| Compound | Symmetry | System | Functional | Remark | Result |
|---|---|---|---|---|---|
| non-crystalline SiO2 carrying 4.1 OH per nm² of surface | - | Si atom (in a molecule with no bond to the surface; bonded to N and 3 C) of intact adsorbed trimethyl(pyrrolidino)silane, adsorbed at a surface density of 0.69 × 10¹⁴ per cm² | r²SCAN ΔSCF on r²SCAN+rVV10 geometries | its lab check passed, but had no case like this; one small patch, and a learned potential made the glass; the surface is metastable, as it has a lower form; at best metastable, as a reacted form is lower | Si 2p3/2 core ionization energy (relative to the vacuum level of the surface with no adsorbate, calibrated using one experimental peak) 106.37 eV; XPS chemical shift of Si 2p3/2 from the substrate component -2.49 eV; Si 2p3/2 BE shift from the substrate line (initial-state part only) -2.15 eV; Si 2p3/2 final-state shift vs. the substrate line -0.34 eV |
| *Al(CH3)3 + *CuI → *Al(CH3)3I + *Cu on Al-terminated θ-phase CuAl2(001) | - | - | harmonic transition-state theory on r²SCAN+rVV10//rev-vdW-DF2 | the same calculation in rev-vdW-DF2 missed its lab check on barriers; only an estimate, as no saddle converged; further bonds break past the saddle | log10 of the forward reaction rate per site in s⁻¹ at unit coverages and 200 °C 2.5; log10 of the forward reaction rate per site in s⁻¹ at unit coverages and 300 °C 4.0; log10 of the forward reaction rate per site in s⁻¹ at unit coverages and 400 °C 5.1 |
| ScAl | Pm-3m | oxygen trapped by the scandium vacancy, 2 Al and 3 Sc around the oxygen atom | r2SCAN | - | minimum O-Al distance 1.85 Å; minimum O-Sc distance 2.20 Å; separation between O and the nearest non-vacant Al site of the ideal lattice 1.69 Å; O displacement from the center of the nearest Sc vacancy 2.5 Å |
| ordered Hf0.5Zr0.5O2 | Pc | Fe_Hf, polar orthorhombic phase, Hf and Zr in alternate (001) planes, charge -1, spin 5/2, about C1 symmetry, nucleus: Hf with 7 O at 2.03 to 2.30 Å, 3.71 Å from the atom with the most spin | DD-PBE0 on HSE06 geometries | - | Voronoi spin population of the atom 0.005 electrons |
| W/o-Hf0.5Zr0.5O2/W stack in short circuit ((001)-oriented Pca2_1 film, (110)-oriented metal) | - | 8 cation planes thick, ordered alloy, bcc W strained to fit the film, abrupt single-domain model, polarization counted from cubic fluorite, with La in place of all the outermost cations and 1/2 O removed for each outermost cation at its top interface, polarized toward the top interface, planes counted from the interface that the polarization points away from | r²SCAN+rVV10 | not checked against measurements | layer-resolved density of states at EF for cation layer 7 0.0076 per eV per cation; layer-resolved density of states at EF for cation layer 8 0.15 per eV per cation |
| the reaction SiN* → N* + Si* on Si-terminated C54-TiSi2(111) | - | - | rev-vdW-DF2 | - | stretched N-Si bond length in the TS geometry (bond breaking) 3.43 Å; imaginary frequency of the transition state (magnitude, rigid slab) 66 1/cm; net charge on the adsorbate at the saddle point (Bader partitioning) -2.13 e; zero-point energy correction to the forward activation energy -0.02 eV |
| one W atom on free-standing monolayer 1T-PtS2 with one S vacancy in the upper face | - | - | r²SCAN+rVV10 | not checked against measurements; assumes that the spin changes freely; a lower state that displaces an atom of the sheet isn't counted | penetration barrier through the sheet from the most stable site 3.38 eV |
| the reactant complex of the gas-phase abstraction Ru(chd)(CO)3 + Cl → Ru(cyclo[CH2CHCHCHCHCH])(CO)3 + HCl | - | doublet; chd: 1,3-cyclohexadiene | PBE0-D3(BJ)//ωB97X-D3(BJ) | not checked against measurements | H − H(separated reactants) at 298 K -140.3 kJ/mol |
| bare Cu(111) | - | surface Cu atom (bonded to 9 Cu, and to Se of the adsorbate; 0.1 Å above the adsorbate-free surface's top heavy atom) beside intact adsorbed H2Se, coverage 1.14 per nm² | r²SCAN on r²SCAN+rVV10 geometries | - | Bader charge on Cu in the ground state 0.05 e; Bader charge on Cu in the core-hole state, including the charge of the hole 0.56 e |
| Ge-site-doped SiGe (F-43m) with 8.7×10²⁰ B atoms per cm³ (3.7% of that sublattice) | - | ordered alloy supercell, periodic charge-neutral doping, pristine r2SCAN lattice constants, SOC not included | HSE06 on r²SCAN geometries | not checked against measurements | undoped-host L-valley offset EL − Ec 0.430 eV; shift of the L-point conduction band valley relative to EC after doping -0.018 eV |
| amorphous InGaZnO4 of low density (5.53 g/cm³) | - | Zn atom (bonded to 4 O at 1.96 to 2.09 Å), defect-free, quenched sample 7 | LAK on r²SCAN geometries | such values missed their lab check; a learned potential made the glass | ⁶⁷Zn quadrupolar coupling constant C_Q -26.8 MHz |
| atomic H adsorbed on Al/Ni-terminated NiAl(110) precovered with 8.5 O per nm² | - | 0.94 nm² cell | r²SCAN+rVV10//rev-vdW-DF2 | the same calculation in rev-vdW-DF2 missed its lab check on clean surfaces | formation energy referenced to gas-phase H2 -0.11 eV; change in adsorption energy relative to the clean surface (positive = weaker binding) 0.34 eV |
| Zr5SiSb3 | P6_3/mcm | structure optimized with r2SCAN | HSE06 | - | average carrier speed at the Fermi level 4.54 ×10⁵ m/s |
| reaction Rh(C2H5)(CO)2* + H* → Rh(CO)2* + C2H6* on the Rh(111) surface | - | - | rev-vdW-DF2 | - | stretched Rh-C bond length in the TS geometry (bond breaking) 2.27 Å; dTS(C-H), forming bond 1.53 Å; imaginary frequency of the transition state (magnitude, rigid slab) 922 1/cm; net charge on the adsorbate at the saddle point (Bader partitioning) -0.06 e; zero-point energy correction to the forward activation energy -0.02 eV |
| CH3C(C)CHC(CH3)CO adsorbed on the Ru (0001) facet | - | - | RPBE//rev-vdW-DF2 | the same calculation in rev-vdW-DF2 missed its lab check | E_form (ref. CH4(g), H2O(g), H2(g)) 7.83 eV |
| 0.5 ML O(3-fold hollow)/Mo(110)-(2×1) | - | Al atom (in C2H6Al; bonded to 2 C, and to 2 O of the surface) of reacted AlMe3 (split into C2H6Al (on O) and CH3 (on Mo)), adsorbed at a surface density of 0.89 × 10¹⁴ per cm² | RPBE ΔSCF on r²SCAN+rVV10 geometries | not checked against measurements; other products may be lower | core-level Al 2p3/2 binding-energy shift (relative to Al bonded to 3 C in gaseous AlMe3, after adding the adsorbate-free surface's work function) -1.17 eV |